Computed values

- zirconium trialuminide (I4/mmm, #139), (1 0 1) surface, outer planes as cut: Al/Zr/Al/Al at depths of 0.0/0.5/1.0/1.5 Å, axes: 4.0 × 4.0 × 17.3 Å: rev-vdW-DF2 (remark: not checked against measurements) work function 4.42 eV [lab value: ZrAl3 (phase not stated): work function 3.31 eV (1400 K, approximate)]
- vanadium disilicide (P6222, #180), (20-21) surface, outer planes as cut: VSi2/VSi2/Si/VSi at depths of 0.0/0.6/1.2/1.3 Å: r2SCAN+rVV10//rev-vdW-DF2 (remark: not checked against measurements) work function 4.43 eV [lab value: VSi2 (P6222): work function 3.2 eV (298 K)]
- Cu(111) under 1.5% of biaxial compression: r2SCAN+rVV10 work function 4.97 eV
- Al3Sc (Pm-3m), (110) surface, outer planes as cut: AlSc/Al2/AlSc/Al2 at depths of 0.0/1.4/2.9/4.3 Å: optB88-vdW//rev-vdW-DF2 (remark: not checked against measurements) work function 3.83 eV
- (0001) surface of Ti: r2SCAN+rVV10 work function 4.04 eV
- ruthenium metal (P63/mmc, #194), (0 1 -1 12) surface plane, unreconstructed, vicinal to (0001): RPBE on rescaled PBEsol geometries (remark: not checked against measurements) work function 4.63 eV
- cobalt monosilicide (P213, #198), (3 0 1) surface, outer planes as cut: Co/Co/Co/Co at depths of 0.0/0.2/0.3/0.5 Å: rev-vdW-DF2 (remark: not checked against measurements) work function 4.65 eV [lab value: CoSi (P213): work function 4.87 eV (polycrystal)]
- molybdenum (Im-3m, #229), (7 0 1) surface, unreconstructed, vicinal to (100): DFT (PBEsol) (remark: not checked against measurements) work function 3.95 eV [lab value: Mo (Im-3m): work function 4.29 eV (polycrystal, from I ionization, high temperature, negative surface ionization)]
- titanium disilicide (Fddd, #70), (1 1 0) surface, outer planes as cut: Si2/Si2/Ti2/Si2 at depths of 0.0/0.7/1.4/2.1 Å, axes: 4.8 × 8.3 × 8.5 Å: rev-vdW-DF2 (remark: not checked against measurements) work function 4.53 eV [lab value: TiSi2 (Fddd): work function 3.95 eV]
- Cu-substituted Ta(110) with 25% Cu in the first atomic layer: r2SCAN+rVV10 (remark: the added element's arrangement is assumed) work function 4.48 eV
- Rh2Si (Pnma, #62), (1 1 0) surface, outer planes as cut: Rh/Si/Si/Rh at depths of 0.0/0.2/0.4/0.6 Å, axes: 5.5 × 3.9 × 7.4 Å: r2SCAN+rVV10//rev-vdW-DF2 (remark: not checked against measurements) work function 4.62 eV
- trimolybdenum silicide (Pm-3n, #223), (2 1 1) surface, outer planes as cut: Mo2/Mo2Si2/Mo2/Mo2 at depths of 0.0/0.5/1.0/2.0 Å: r2SCAN+rVV10//rev-vdW-DF2 (remark: not checked against measurements) work function 4.33 eV
- titanium trialuminide (I4/mmm, #139), (1 0 3) surface, outer planes as cut: Al/Ti/Al/Al at depths of 0.0/0.6/1.1/1.7 Å, axes: 3.8 × 3.8 × 8.6 Å: optB88-vdW//rev-vdW-DF2 (remark: not checked against measurements) work function 4.35 eV
- nickel disilicide, (5 5 3) surface, fluorite structure, unreconstructed, terrace ending in a whole Si-Ni-Si layer, vicinal to (111), second lowest-energy edge termination in PBEsol at midway chemical potentials, whose least coordinated atom is Ni with 4 neighbours, with 1 fewer Si atom per period than the crystal and its terraces would have: DFT (PBEsol) (remark: not checked against measurements) work function 4.68 eV
- dinickel silicide (Pnma, #62), (0 1 2) surface, outer planes as cut: Ni/Ni/Ni/Ni at depths of 0.0/0.1/0.5/0.6 Å, axes: 5.0 × 3.7 × 7.0 Å: optB88-vdW//rev-vdW-DF2 (remark: not checked against measurements) work function 4.94 eV [lab value: Ni2Si (Pnma): work function 4.94 eV]
- nickel monosilicide (Pnma, #62), (0 0 1) surface, MnP-type structure, axes b < a < c, 16.7 Å slab, cut between atomic planes 0.93 Å apart, with Si outermost on both sides, reconstructed in a cell of 5.11 × 6.69 Å: DFT (r2SCAN) work function 4.50 eV [lab value: NiSi (Pnma): work function 4.82 eV]
- TaSi2 (P6422), (10-11) surface, outer planes as cut: TaSi/Si/Si/Si at depths of 0.0/0.5/1.1/1.2 Å: r2SCAN+rVV10//rev-vdW-DF2 (remark: not checked against measurements) work function 4.13 eV [lab value: TaSi2 (P6222): work function 4.71 eV (298 K)]
- titanium monosilicide (Pnma, #62), (1 1 1) surface, outer planes as cut: Ti/Ti/Si/Ti at depths of 0.0/0.3/0.5/0.7 Å, axes: 6.5 × 3.6 × 5.0 Å: r2SCAN+rVV10//rev-vdW-DF2 (remark: not checked against measurements) work function 3.58 eV
- cobalt disilicide, (1 5 3) surface, fluorite structure, unreconstructed, terrace ending in a whole Si-Co-Si layer, vicinal to (111), second lowest-energy edge termination in PBEsol at midway chemical potentials, whose least coordinated atom is Si with 5 neighbours, stoichiometric: LDA on rescaled PBEsol geometries (remark: not checked against measurements) work function 5.16 eV
- titanium mononitride (Fm-3m, #225), (3 7 5) surface, unreconstructed, vicinal to N-ended (111), lowest-energy edge termination in PBEsol at midway chemical potentials, whose least coordinated atom is N with 3 neighbours, with 1 fewer N atom per period than the crystal and its terraces would have: RPBE on rescaled PBEsol geometries (remark: not checked against measurements) work function 4.60 eV [lab value: TiN (Fm-3m): work function 4.5 eV (approximate value)]
- moly disilicide (I4/mmm, #139), (1 0 0) surface, axes: 3.2 × 3.2 × 7.9 Å: r2SCAN+rVV10//rev-vdW-DF2 (remark: not checked against measurements) work function 4.90 eV [lab value: MoSi2 (I4/mmm): work function 4.73 eV]
- platinum monosilicide (Pnma, #62), (1 1 1) surface, outer planes as cut: Pt/Si/Si/Pt at depths of 0.0/0.1/0.2/0.3 Å, axes: 5.7 × 3.6 × 6.0 Å: optB88-vdW//rev-vdW-DF2 (remark: not checked against measurements) work function 4.96 eV [lab value: PtSi (Pnma): work function 5.4 eV (300 K)]
- Al-substituted Rh(111) with 25% Al in the first atomic layer: DFT (PBEsol) (remark: the added element's arrangement is assumed) work function 5.10 eV
- ZrSi2 (Cmcm), (021) surface, outer planes as cut: Si/Si/Si/Zr at depths of 0.0/0.9/1.3/2.0 Å, axes: 3.7 × 14.8 × 3.7 Å: r2SCAN+rVV10//rev-vdW-DF2 (remark: not checked against measurements; the surface reconstructs far from this termination) work function 4.60 eV [lab value: ZrSi2 (Cmcm): work function 3.8 eV (298 K)]